Calculations on orthorhombic ordered K₀.₇₅Rb₀.₂₅Cl (Cmmm) with PET-MAD-S 1.6+D3(BJ) (machine-learned potential) yield a heat of formation of -2.3 eV per atom. With RPA@r²SCAN, we obtain for orthorhombic HfTa₂C₃ (Immm) a heat of formation of -0.9 eV per atom. With r2SCAN, we obtain for orthorhombic KIO₃ (Pmn2₁) a heat of formation of -1.0 eV per atom. Experiment gives KIO3 (P1) a formation enthalpy of -501.4 kJ/mol (298 K). With vdW-DF-cx, we obtain for tetragonal InCuPd₂ (P4/mmm) a heat of formation of -0.4 eV per atom. Calculations on Ru3Zn (I4/mmm) with PBEsol yield a heat of formation of 0.2 eV per atom. With PET-OMat-S (machine-learned potential), we obtain for trigonal ZrSn₄S₉Te (P3m1) (remark: doubtful: it includes the strain energy of another functional's geometry) a heat of formation of -0.6 eV per atom. Calculations on cubic PtMoTa₂ (Fm3̄m) with LAK yield a heat of formation of -0.3 eV per atom. With r²SCAN+D3(BJ)+SOC, we obtain for triclinic Mo₄Se₅STe₂ (P1) (remark: doubtful: it includes the strain energy of another functional's geometry) a heat of formation of -0.7 eV per atom. Calculations on monoclinic PbMg₂I₆ (C2/m) with HSE06 (remark: doubtful: it includes the strain energy of another functional's geometry) yield a heat of formation of -1.1 eV per atom. With r2SCAN, we obtain for rhombohedral Cd₄SSeTe₂ (R3m) a heat of formation of -0.6 eV per atom. Calculations on orthorhombic Al₃Au₅PdZr₃ (Imm2) with PET-OMat-S (machine-learned potential) yield a heat of formation of -0.6 eV per atom. Calculations on WMoGeSi3 (Cm) with PET-OMAD-S (machine-learned potential) yield a heat of formation of -0.4 eV per atom. With HSE06, we obtain for trigonal W₄Ti₅ (P3̄m1) a heat of formation of 0.1 eV per atom. With PBEsol, we obtain for hexagonal Ga₃Zn₂Ca (P6/mmm) a heat of formation of -0.2 eV per atom. With optPBE-vdW, we obtain for monoclinic CdZnBe₂Se₄ (Pm) a heat of formation of -0.7 eV per atom. With mBEEF, we obtain for Mg2SeTe (R3m) a heat of formation of -1.2 eV per atom.